With a mean-field microkinetic model on rev-vdW-DF2 (worse than guessing on published processes), we obtain for thermal ALD of Rh on Rh(111) from RhCl3, then (CH3)3CNH2 (doses: 10 Pa for 2 s then 100 Pa for 10 s, with 5 s purges) (remark: this model missed its lab check; by-products leave only because the model's crowding weakens their binding; unlimited, CVD-like growth from an endless supply of gas, with solid C favoured; growth may be false, as a reactant would probably just condense) a net Rh growth per cycle at 400 °C of 33 atoms/nm².